Within GGA-PBEsol, the (100) surface of PdPtGe (I-4m2) (4.0 Å film) is found to have a surface energy of 1.43 J/m².
Within r²SCAN, AlGa$_5$Sc$_4$ (P4/m) is found to have a density of states within about 0.4 eV of the Fermi level of 0.438 states/eV per atom.
Bi$_2$AuRb$_2$Cs$_3$ (10$\bar{1}$0) (R$\bar{3}$m) (5.5 Å thick film) was studied in HISS, where its ionization energy equals 1.78 eV.
Within HISS, MgBa$_2$O$_3$ (C2/c) is found to have a calculated band gap of 5.78 eV.